At the r2SCAN level, triclinic lanthanum gadolinium oxide La13Gd3O24 (P1, triclinic) shows a stiffness coefficient c44 of 47.6 GPa, a stiffness coefficient c55 of 41.8 GPa, a stiffness coefficient c66 of 41.1 GPa, a stiffness coefficient c14 of -0.4 GPa, a stiffness coefficient c15 of -0.5 GPa and a stiffness coefficient c16 of -0.2 GPa. According to r2SCAN+rVV10, monoclinic C4H12N2S2Zn (C2/c, monoclinic) has a stiffness coefficient c44 of 3.2 GPa, a stiffness coefficient c55 of 4.4 GPa, a stiffness coefficient c66 of 5.4 GPa, a stiffness coefficient c15 of 3.4 GPa, a stiffness coefficient c25 of -0.9 GPa and a stiffness coefficient c35 of -0.4 GPa. According to r2SCAN, monoclinic Sr2Au5Sn2 intermetallic (C2/m, monoclinic) has a stiffness coefficient c44 of 10.6 GPa, a stiffness coefficient c55 of 22.6 GPa, a stiffness coefficient c66 of 12.7 GPa, a stiffness coefficient c15 of -11.9 GPa, a stiffness coefficient c25 of -7.7 GPa and a stiffness coefficient c35 of -14.8 GPa. At the r2SCAN level, monoclinic MgPd4Pt2 intermetallic (C2/m, monoclinic) shows a stiffness coefficient c44 of 83.4 GPa, a stiffness coefficient c55 of 51.2 GPa, a stiffness coefficient c66 of 97.3 GPa, a stiffness coefficient c15 of -21.1 GPa, a stiffness coefficient c25 of 5.1 GPa and a stiffness coefficient c35 of 21.6 GPa. At the r2SCAN level, monoclinic Sc3Pd2Al4 intermetallic (C2/m, monoclinic) shows a stiffness coefficient c44 of 62.5 GPa, a stiffness coefficient c55 of 70.1 GPa, a stiffness coefficient c66 of 64.1 GPa, a stiffness coefficient c15 of -16.9 GPa, a stiffness coefficient c25 of -13.2 GPa and a stiffness coefficient c35 of -14.9 GPa. At the r2SCAN level, monoclinic dititanium trisulfide (P21/m, monoclinic) shows a stiffness coefficient c11 of 106 GPa, a stiffness coefficient c12 of 27.6 GPa, a stiffness coefficient c13 of 53.8 GPa, a stiffness coefficient c22 of 162 GPa, a stiffness coefficient c23 of 49.6 GPa and a stiffness coefficient c33 of 147 GPa. According to r2SCAN, monoclinic Pd5Pt2Ga3 intermetallic (C2/m, monoclinic) has a stiffness coefficient c11 of 252 GPa, a stiffness coefficient c12 of 161 GPa, a stiffness coefficient c13 of 132 GPa, a stiffness coefficient c22 of 254 GPa, a stiffness coefficient c23 of 145 GPa and a stiffness coefficient c33 of 258 GPa. At the r2SCAN+U level, La2MnGaO6 (P21/c) shows a stiffness coefficient c11 of 291 GPa, a stiffness coefficient c12 of 109 GPa, a stiffness coefficient c13 of 129 GPa, a stiffness coefficient c22 of 258 GPa, a stiffness coefficient c23 of 101 GPa and a stiffness coefficient c33 of 237 GPa. According to r2SCAN+rVV10, trigonal indium vanadium telluride In2VTe4 (P-3m1, trigonal) has a stiffness coefficient c11 of 64.0 GPa, a stiffness coefficient c12 of 23.3 GPa, a stiffness coefficient c13 of 13.3 GPa, a stiffness coefficient c33 of 43.3 GPa, a stiffness coefficient c44 of 10.3 GPa and a stiffness coefficient c14 of 0.1 GPa. According to r2SCAN, monoclinic Ba2PtAu intermetallic (P21/m, monoclinic) has a stiffness coefficient c44 of 21.4 GPa, a stiffness coefficient c55 of 16.0 GPa, a stiffness coefficient c66 of 18.8 GPa, a stiffness coefficient c15 of 1.0 GPa, a stiffness coefficient c25 of -1.7 GPa and a stiffness coefficient c35 of -2.2 GPa. At the r2SCAN+rVV10 level, monoclinic La6Ge2Te3Se (C2/m, monoclinic) shows a stiffness coefficient c11 of 140 GPa, a stiffness coefficient c12 of 19.7 GPa, a stiffness coefficient c13 of 25.3 GPa, a stiffness coefficient c22 of 107 GPa, a stiffness coefficient c23 of 59.3 GPa and a stiffness coefficient c33 of 98.7 GPa. According to r2SCAN+rVV10, triclinic C6H6CdN10O2S (P-1, triclinic) has a stiffness coefficient c44 of 6.4 GPa, a stiffness coefficient c55 of 5.9 GPa, a stiffness coefficient c66 of 9.4 GPa, a stiffness coefficient c14 of 2.5 GPa, a stiffness coefficient c15 of -1.5 GPa and a stiffness coefficient c16 of -4.1 GPa. According to r2SCAN+U, triple perovskite barium cobalt tantalate has a stiffness coefficient c11 of 269 GPa, a stiffness coefficient c12 of 96.4 GPa, a stiffness coefficient c13 of 86.8 GPa, a stiffness coefficient c33 of 287 GPa, a stiffness coefficient c44 of 68.6 GPa and a stiffness coefficient c14 of 14.6 GPa. At the r2SCAN+rVV10 level, monoclinic La4As2PSe (P2/m, monoclinic) shows a stiffness coefficient c44 of 61.0 GPa, a stiffness coefficient c55 of 60.9 GPa, a stiffness coefficient c66 of 45.9 GPa, a stiffness coefficient c15 of -21.7 GPa, a stiffness coefficient c25 of 21.3 GPa and a stiffness coefficient c35 of -0.2 GPa. According to r2SCAN+rVV10, monoclinic C12H8CoCuN8O4 (C2/c, monoclinic) has a stiffness coefficient c46 of -5.3 GPa. At the r2SCAN+rVV10 level, C12H13N3S (P-1) shows a stiffness coefficient c44 of 1.1 GPa, a stiffness coefficient c55 of 4.9 GPa, a stiffness coefficient c66 of 2.3 GPa, a stiffness coefficient c14 of -0.2 GPa, a stiffness coefficient c15 of -1.6 GPa and a stiffness coefficient c16 of 1.2 GPa.